Simulation summary

## VWS₃Se (No. 156), neutral vanadium vacancy (next to 3 S and 3 Se), 36-atom cell
GAM results
remark: doubtful: the cells may differ in a second way, such as a distortion that only some of them made, so their differences needn't come from the stated change
average DOS within approximately ±0.4 eV of the Fermi level: 0.288 states/eV per atom
spin polarization ratio near the Fermi energy: -0.32 %
net spin magnetization integrated over the cell: 3.256 μB

## NbTa₂TiC₄ (No. 99)
PBEsol results
average DOS within approximately ±0.4 eV of the Fermi level: 0.316 states/eV per atom

## FeCoNi6 (Cmcm)
r²SCAN results
average DOS within approximately ±0.4 eV of the Fermi level: 0.856 states/eV per atom
spin polarization ratio near the Fermi energy: -69.04 %
maximum atom-resolved spin moment: 3.190 μB
mixing enthalpy with respect to I4/mmm CoNi₃ and I4/mmm FeNi₃: 0.654 meV per atom

## GaPt₂Si (No. 11), neutral Ga on the Si site, 32-atom cell
r²SCAN results
average DOS within approximately ±0.4 eV of the Fermi level: 0.225 states/eV per atom

## manganese aluminum (MnAl) (No. 221), substitutional vanadium on the Mn site, 1 in 16
HSE06 results
average DOS within approximately ±0.4 eV of the Fermi level: 0.336 states/eV per atom
spin polarization ratio near the Fermi energy: -45.12 %
net spin magnetization integrated over the cell: 57.16 μB
maximum atom-resolved spin moment: 3.922 μB

## In₂Ni₃Co₃ (No. 38)
r²SCAN results
average DOS within approximately ±0.4 eV of the Fermi level: 0.865 states/eV per atom
spin polarization ratio near the Fermi energy: -55.41 %
maximum atom-resolved spin moment: 1.892 μB

## BiIrY (No. 157), neutral Ir vacancy (next to 3 Bi and 6 Y), 27-atom cell
r²SCAN+D3(BJ) results
average DOS within approximately ±0.4 eV of the Fermi level: 0.420 states/eV per atom

## AlCu₄Sc (No. 216), neutral N interstitial defect, 24-atom cell
LDA results
average DOS within approximately ±0.4 eV of the Fermi level: 0.332 states/eV per atom

## Ta2Ge (I4/mcm)
HSE06 results
average DOS within approximately ±0.4 eV of the Fermi level: 0.453 states/eV per atom

## PtRh₃Sr₂ (No. 166), neutral Rh vacancy, 24-atom cell
PBEsol results
average DOS within approximately ±0.4 eV of the Fermi level: 0.823 states/eV per atom

## Mn₂La₂CGe₂ (No. 12)
PBEsol results
average DOS within approximately ±0.4 eV of the Fermi level: 0.934 states/eV per atom

## ZnCo₃Sc₄ (No. 123), substitutional Ag on the Zn site, 1 in 4
PBEsol results
average DOS within approximately ±0.4 eV of the Fermi level: 0.567 states/eV per atom
spin polarization ratio near the Fermi energy: 1.54 %
maximum atom-resolved spin moment: 0.416 μB

## CrNb₂Ta₃C₆ (No. 156), substitutional Ni on the Cr site, 1 in 4
r²SCAN results
average DOS within approximately ±0.4 eV of the Fermi level: 0.311 states/eV per atom
spin polarization ratio near the Fermi energy: -3.43 %
maximum atom-resolved spin moment: 2.233 μB

## Al₃Au₂IrHf₃ (No. 157)
r²SCAN results
average DOS within approximately ±0.4 eV of the Fermi level: 0.464 states/eV per atom

## Mo2Ga2C (P63/mmc), As substituting for Ga, 1 in 16
optPBE-vdW results
average DOS within approximately ±0.4 eV of the Fermi level: 0.429 states/eV per atom

## AlB2 (P6/mmm), Ge substituting for Al, 1 in 8
PBEsol results
average DOS within approximately ±0.4 eV of the Fermi level: 0.124 states/eV per atom

## Cu₅Rh₂ (No. 2), substitutional Pt on the Cu site (next to 8 Cu and 4 Rh), 1 in 20
HSE06 results
average DOS within approximately ±0.4 eV of the Fermi level: 0.527 states/eV per atom

## Mo₃TaS₄Se₄ (No. 1), substitutional As on the Se site (site 3 of 4), 1 in 8
GFN1-xTB (tight binding) results
average DOS within approximately ±0.4 eV of the Fermi level: 0.575 states/eV per atom

## Al₂CuRh₂FeTi₂ (No. 115)
PBEsol results
average DOS within approximately ±0.4 eV of the Fermi level: 0.589 states/eV per atom

## BiNiBa₂O₆ (No. 225), substitutional Ge on the Ni site, 1 in 4
LDA results
average DOS within approximately ±0.4 eV of the Fermi level: 0.574 states/eV per atom

## AlPt₆Mg₅ (No. 71), substitutional Ni on the Pt site (13-fold site), 1 in 12
HSE06 results
average DOS within approximately ±0.4 eV of the Fermi level: 0.193 states/eV per atom

## Ni₅CuSc₅Mg (No. 8)
PBEsol results
average DOS within approximately ±0.4 eV of the Fermi level: 0.647 states/eV per atom
mixing enthalpy with respect to Immm MgSc₅Cu₆ and Immm MgSc₅Ni₆: 0.235 meV per atom

## Co₇Fe₆Mn (No. 10), substitutional Ag on the Fe site (site 1 of 3), 8.33% Ag
HISS results
average DOS within approximately ±0.4 eV of the Fermi level: 0.269 states/eV per atom
spin polarization ratio near the Fermi energy: -25.83 %
net spin magnetization integrated over the cell: 66.39 μB
maximum atom-resolved spin moment: 3.841 μB

## Zn₅Pt₆Zr (No. 12), neutral Pt vacancy (next to 4 Pt, 7 Zn and 1 Zr), 36-atom cell
PBEsol results
average DOS within approximately ±0.4 eV of the Fermi level: 0.286 states/eV per atom

## Pd3NiGe4 (Pm)
rev-vdW-DF2 results
average DOS within approximately ±0.4 eV of the Fermi level: 0.306 states/eV per atom

## CrZrB (No. 129), neutral native B interstitial, 24-atom cell
LDA results
average DOS within approximately ±0.4 eV of the Fermi level: 0.527 states/eV per atom

## CrIr2Rh (I4/mmm), neutral Rh-on-Cr antisite, 32-atom cell
PBEsol results
average DOS within approximately ±0.4 eV of the Fermi level: 1.030 states/eV per atom
spin polarization ratio near the Fermi energy: 9.92 %
net spin magnetization integrated over the cell: 5.649 μB
maximum atom-resolved spin moment: 1.271 μB

## Nb₆O (No. 12), substitutional F on the O site, 1 in 4
r²SCAN results
average DOS within approximately ±0.4 eV of the Fermi level: 0.667 states/eV per atom

## RhScGe (No. 62), substitutional Hf on the Sc site, 1 in 8
vdW-DF3-opt2 results
average DOS within approximately ±0.4 eV of the Fermi level: 0.515 states/eV per atom

## InAu₄ (No. 12), neutral Kr interstitial defect, 30-atom cell
HISS results
average DOS within approximately ±0.4 eV of the Fermi level: 0.210 states/eV per atom

## Ni₂MoTi₃ (No. 123), neutral Ti vacancy (next to 8 Ni and 6 Ti), 24-atom cell
BLYP results
average DOS within approximately ±0.4 eV of the Fermi level: 1.011 states/eV per atom

## Sc4SiAsS2 (P2/m), Sn substituting for As, 1 in 4
HSE06 results
remark: doubtful: the average over energy may be far from the value at the Fermi level itself, and can even change the other way
average DOS within approximately ±0.4 eV of the Fermi level: 0.200 states/eV per atom